Formula  Case  Theory  Remark  Result
amorphous phase of InGaZnO4 (270 K/ps quench)  metal atom (of those within 4 Å) whose 1s level changes most at an O vacancy (charge +2)  r2SCAN ΔSCF  not checked against measurements; a learned potential made the glass; without the cell's charged background, about 0.2 eV higher per unit of positive charge; some sites include a lasting rearrangement of the glass  average Zn 2p chemical shift at 12 zinc sites from the mean zinc binding energy in the defect-free film 0.52 eV; Zn 2p XPS binding-energy shift from the element's average in the defect-free film (lowest of 12 sites occupied by Zn) -0.32 eV; maximum ΔE_B(Zn 2p) over 12 Zn-occupied sites, referenced to the mean for Zn in the defect-free film 0.95 eV; ΔE_B(Zn 2p) relative to the Zn average in the defect-free film (mean of the 7 sites coordinated to 4 O) 0.48 eV
surface step NiHCl* + H* ⟶ NiCl* + H2* on Ni2Al3(10-11) terminated by Al  -  rev-vdW-DF2  this method missed its lab check; the saddle is only one stage's, and another may be higher; DFT didn't follow the whole path  energy barrier measured from the isolated adsorbed reactants 0.81 eV
orthorhombic (Pca2_1) Hf0.5Zr0.5O2(001) ferroelectric capacitor with O-terminated IrO2(100) electrodes at zero bias  8 cation planes thick, ordered alloy, rutile IrO2 strained to fit the film, abrupt single-domain model, polarization counted from cubic fluorite, with 1/2 O removed and 1/2 F added for each outermost cation at its top interface, at the top electrode  PBEsol with a finer k-mesh on r2SCAN+rVV10 geometries  the same calculation in r2SCAN+rVV10 missed its lab check; an electrode reconstructed; includes any change in the interface's bonding  Δφ_Bn on switching P from pointing toward the electrode to pointing away from it 0.80 eV
YF3(010) facet  reaction Y(CO)* + 3 F* → Y vacancy + YF3(CO)(g) at a top Y atom (originally bonded to 8 F), 1.66 nm² slab cell  HSE06-D3(BJ)//r2SCAN+rVV10  not checked against measurements  etch product desorption energy 5.87 eV